Calculated properties

Task: estimate the HSE06 on r²SCAN+rVV10 geometries result for Mg/Si co-substituted GaN in the layered hexagonal phase, kept flat, with cation-site fractions of 16.7% and 16.7%, respectively (Ga32Mg8Si8N48 SQS supercell, one configuration, coherent with wurtzite (0001) at -2% biaxial strain) (remark: not checked against measurements).
Answer: energy relative to the wurtzite film 616.7 meV per formula unit

Q: What does PBEsol give for Al0.75Sc0.25N, layered hexagonal, buckling suppressed by constraint, Zr dopant on 6.25% and compensating V_cation on 2.08% of cation sites (Al32Sc12Zr3N48 SQS supercell, one configuration, coherent with wurtzite (0001) at -2% biaxial strain) (remark: not checked against measurements)?
A: The energy relative to the wurtzite film is 275.2 meV per formula unit.

Q: What does r²SCAN+rVV10 give for Mg/Ti co-substituted AlN in the layered hexagonal phase, kept flat, with cation-site fractions of 8.33% and 8.33%, respectively (Al40Mg4Ti4N48 SQS supercell, one configuration, coherent with wurtzite (0001) at -1% biaxial strain) (remark: not checked against measurements)?
A: The energy relative to the wurtzite film is 395.0 meV per formula unit.

Task: estimate the HSE06 on r²SCAN+rVV10 geometries result for h-BN-like AlN with 8.33% Y substitution on the cation sublattice, layers constrained to be planar (Al44Y4N48 SQS supercell, one configuration, coherent with wurtzite (0001) at +3% biaxial strain) (remark: not checked against measurements).
Answer: energy relative to the wurtzite film 204.6 meV per formula unit